DFT results

r2SCAN+rVV10//rev-vdW-DF2 gives the reaction Mo(cyclo[C(CH2)CHCHCHCHCH])(PhMe)* → Mo(PhMe)* + cyclo[C(CH2)CHCHCHCHCH]* on Mo(110) precovered with 9.1 O per nm² (cell cross-section 1.75 nm^2) (remark: this method puts whole depositions too far uphill) a ΔrE for separately adsorbed species of -0.81 eV. r2SCAN+rVV10 gives the etch step *PtF5 + *F → PtF6(g) (the Pt is an adatom, and takes F from the terrace) on Pt(111) with a terrace F density of 3.7 per nm² (1.07 nm^2 surface supercell) (remark: not checked against measurements; its electronic state is in doubt; the open-shell product is less sure) a net reaction energy after product desorption of 3.74 eV and an E_des (from the most stable adsorbed form found) of 3.58 eV. rev-vdW-DF2 predicts that the reaction CH3CH2I* → C2H5* + I* on Ir(111) precovered with 2.9 PF3 per nm² (1.03 nm² cell) (remark: not checked against measurements) has a ΔrE for separately adsorbed species of -1.18 eV. RPBE//rev-vdW-DF2 predicts that the reaction CH3* → CH2* + H* on Si-terminated NiSi2(111) precovered with 3.5 CH3 per nm² (1.15 nm² cell) (remark: not checked against measurements) has a ΔrE for separately adsorbed species of 0.99 eV. RPBE//rev-vdW-DF2 predicts that bond scission in adsorbed CH3CHCH yielding CH3CCH* + H* on the Ni/Si termination of NiSi(010) (Miller indices for b < a < c) (remark: not checked against measurements) has a ΔrE for separately adsorbed species of -0.14 eV. ωB97M-V//r2SCAN+rVV10 gives the ligand transfer F* + TiCl4 → Cl* + TiFCl3, which hands Cl to a top Al atom (originally bonded to 5 F; already with 1 Cl in place of as many F) on alpha-AlF3 (01-12), 5-fold coordinated site (1.92 nm^2 surface supercell) (remark: not checked against measurements; other bonds change too; the ligand ends on another atom) a net reaction energy including product desorption, relative to the separated reactants of 0.06 eV. optB88-vdW//rev-vdW-DF2 predicts that the TiSi2(131) surface step CH3OH(ad) → CH2OH(ad) + H(ad) (Strukturbericht C54, Si/Ti-terminated, cell edges a < b < c) (remark: not checked against measurements) has a ΔrE for separately adsorbed species of 0.38 eV. optB88-vdW//rev-vdW-DF2 predicts that the step HI* + Cl* → HCl* + I* on Rh(111) with a preadsorbed Cl coverage of 6.0 nm⁻² (cell cross-section 1.01 nm^2) (remark: not checked against measurements) has a ΔrE for separately adsorbed species of -0.59 eV. rev-vdW-DF2 predicts that the reaction SiH3Cl* → SiH3* + Cl* on Si-terminated PtSi(011) (axes b < a < c) precovered with 3.8 CH3 per nm² (cell cross-section 1.58 nm^2) (remark: not checked against measurements) has a ΔrE for separately adsorbed species of -1.39 eV. ωB97M-V//r2SCAN+rVV10 gives the reaction PHC(CH3)3* → PH* + H* + CH2C(CH3)2(g) (β-hydride elimination; the group's β H atom goes to a surface As atom that is three or more bonds from its site) at two bonded surface atoms (Ga-PHC(CH3)3 and As-H) on otherwise adsorbate-free GaAs(110) surface (periodic surface cell, 1.35 nm²) (remark: not checked against measurements) a reaction energy including product desorption of 2.48 eV, a reaction energy with products still adsorbed of 2.10 eV and a ΔE_des of the gaseous product of 0.38 eV. RPBE//r2SCAN+rVV10 predicts that the ligand transfer F* + HCOOH → HCOO* + HF, which hands HCOO to a top Zr atom (originally bonded to 6 F) on β-ZrF4(-111) (1.80 nm² cell) (remark: not checked against measurements; the product has a lower form) has a net reaction energy including product desorption, relative to the separated reactants of 0.71 eV and an energy change on desorption of the gaseous product of -0.19 eV. HSE06-D3(BJ)//r2SCAN+rVV10 gives the etch step (*N)(*O)2SiF + H2O(g) → (*O)2SiF(OH) + *NH (H2O breaking the Si-N back bond) on amorphous Si2N2O surface with 1.7 NH2/nm², 3.4 OH/nm² and 3.4 NH/nm² (at the reacting Si, whose initial neighbours F, O, O and N sit at 1.59, 1.62, 1.62 and 1.70 Å, with cleavage of the 1.70 Å bond, lateral cell area 1.18 nm²) (remark: not checked against measurements; its edge-sharing tetrahedra may be unusually reactive; one patch of a glass that a learned potential made; one site of one small amorphous model; the path runs on past a lower adduct; the surface is metastable, as it has a lower form) a ΔE_rxn from isolated reactants to product of -0.22 eV. r2SCAN on r2SCAN+rVV10 geometries gives the reaction Si-O + HF → Si-F + H-O of one molecule with one Si-O bond in amorphous CaMgSi2O6 (mean over 3 typical bonds) (remark: the same calculation in r2SCAN+rVV10 missed its lab check on reaction energies; a learned potential made the glass; the search is unsure in glasses with a metal; many such bonds gave no path) a product-state energy with the free molecule plus empty glass as the zero of energy (negative = more stable) of 0.02 eV. rev-vdW-DF2 gives the reaction AlH3* + CuI* → AlH3I* + Cu* on Al/Cu-terminated θ-CuAl2(101) (remark: this method puts whole depositions too far uphill) a ΔrE for separately adsorbed species of 0.22 eV. r2SCAN+rVV10//rev-vdW-DF2 predicts that the reaction MoBr3* → MoBr2* + Br* on Si-terminated hexagonal MoSi2(10-11) (remark: this method puts whole depositions too far uphill; the surface itself rearranges) has a ΔrE for separately adsorbed species of -0.62 eV. ωB97M-V//r2SCAN+rVV10 gives the reaction O-H* + O-Fe(C5H5)* → (O)2Fe* + CpH (later ligand exchange; following O-H* + FeCp2 → O-Fe(C5H5)* + CpH; the grafted Fe is bonded to one O and one OH of the surface) on OH-covered a-SiO2 with 4.1 OH nm⁻² (periodic surface cell, 1.45 nm²) (remark: not checked against measurements; its electronic state is in doubt; may be largely strain; one patch of a glass that a learned potential made) a reaction energy including product desorption of 0.96 eV. r2SCAN+rVV10 predicts that the reaction Si-OH + CH3OH → Si-OCH3 + H2O of one molecule with one Si-OH bond in Si36O75H6 model of amorphous SiO2 with a 1:6 OH-to-Si ratio (reaction at Si in 4-fold O coordination, cleaving a representative 1.61 Å bond to O that links 1 H and 1 Si at an angle of 127°) (remark: this method missed its lab check on reaction energies; the glass is a bond-switching model) has an E_products − E_reactants (free molecule and empty glass as reactants, byproduct removed to the gas phase) of 0.17 eV. r2SCAN+rVV10//rev-vdW-DF2 predicts that H atom transfer from adsorbed CH3CH(CH3)NCCH3 to the Al-terminated NiAl(100) surface, leaving CH3C(CH3)NCCH3* (remark: not checked against measurements) has a ΔrE for separately adsorbed species of 0.41 eV. RPBE//rev-vdW-DF2 gives the Zr(C2H5)F3* + H* → ZrF3* + C2H6* step on Al-terminated ZrAl3(110) with the D0₂₃ structure (remark: this method puts whole depositions too far uphill) a ΔrE for separately adsorbed species of -0.19 eV. r2SCAN+rVV10//rev-vdW-DF2 predicts that the reaction Hf(N(CH3)2)CpN* → Hf(N(CH3)2)(Cp)* + N* on Hf/N-terminated HfN(100) (remark: this method puts whole depositions too far uphill) has a ΔrE for separately adsorbed species of 2.23 eV. rev-vdW-DF2 gives the reaction TaH(NH3)Cp2* → Ta(NH3)Cp2* + H* on N-terminated ε-TaN(10-11) (remark: this method puts whole depositions too far uphill; an adsorbate's ring lies on the surface, and has nearly left its metal) a ΔrE for separately adsorbed species of -0.90 eV. RPBE//rev-vdW-DF2 gives the reaction NH3* + O* → NH2* + OH* on Si-terminated ZrSi2(021) (axes c < a < b) (remark: not checked against measurements) a ΔrE for separately adsorbed species of -0.45 eV. RPBE//r2SCAN+rVV10 predicts that the reaction Si(SiH3)4(g) + H* → Si(SiH3)3* + SiH4(g) (exchange with a surface group; the two bonds swap partners) at a surface Ge atom on H-covered Ge(111) (periodic surface cell, 1.25 nm²) (remark: not checked against measurements) has an overall reaction energy, from separated reactants to separated products of 0.22 eV. RPBE//r2SCAN+rVV10 gives the etch step (*Si)SiF3 + H2O(g) → *SiH + SiF3(OH)(g) (H2O breaking the last Si-Si back bond; once the site has reacted with 2 F2) on F/Si(110) at a coverage of one F on every top-layer Si atom (supercell cross-section 1.25 nm²) (remark: not checked against measurements; may include the relief of strain in an etched pit) an energy of the separated products relative to the separated reactants of -3.28 eV, a reaction energy before product desorption (relative to isolated reactants) of -3.08 eV and an E_des of the gaseous product of -0.20 eV.